Simulation summary

Dissolved Si in WC (P-6m2) (rich limits set by the pure elements or spontaneous vacancies, ignoring other compounds) was studied in optB86b-vdW on r²SCAN geometries (remark: not checked against measurements), where its Q_int (equilibrium, W-rich, from the most stable site) equals 5.19 eV and its Q_int (equilibrium, C-rich, from the most stable site) equals 4.70 eV.
Dissolved Li in Ta2N (P-31m) (rich limits set by the pure elements or spontaneous vacancies, ignoring other compounds) was studied in PBEsol on r²SCAN geometries (remark: not checked against measurements), where its Q_int (equilibrium, Ta-rich, from the most stable site) equals 4.64 eV and its Q_int (equilibrium, N-rich, from the most stable site) equals 6.23 eV.
Within r²SCAN, dissolved Ru in Ta2C (P-3m1) (rich limits set by the pure elements or spontaneous vacancies, ignoring other compounds) (remark: not checked against measurements; a lower, disordered structure isn't counted; this route is in doubt) is found to have a Q_int (equilibrium, Ta-rich, from the most stable site) of 7.08 eV and a Q_int (equilibrium, C-rich, from the most stable site) of 8.18 eV.
Mn impurity in WN (Pm-3m, no. 221) (chemical-potential range limited by precipitation of the pure elements or by vacancies forming spontaneously, without other compounds as competing phases) was studied in r²SCAN (remark: not checked against measurements; this route is in doubt), where its Q_int (equilibrium, W-rich, from the most stable site) equals 5.77 eV and its Q_int (equilibrium, N-rich, from the most stable site) equals 5.77 eV.